First-principles data

crystal	symmetry	theory	remark	density of states within about 0.4 eV of the Fermi level [states/eV per atom]
Ga₄As₃N	P-43m	LDA	doubtful	0.106